{"formula": "C18H10Br2N2O4", "sg": "P21/c, No. 14", "xc": "r2SCAN+D3(BJ)", "remark": "doubtful: the cell's symmetry or starting geometry may have kept it from a lower structure", "shortest distance from O to its first shell of neighbours [Å]": 1.234, "longest distance from O to its first shell of neighbours [Å]": 1.255}
{"formula": "C2 I4 O2 Pt2", "sg": "C2/c, No. 15", "xc": "r2SCAN+D3(BJ)", "shortest distance from O to its first shell of neighbours [Å]": 1.137, "longest distance from O to its first shell of neighbours [Å]": 1.137}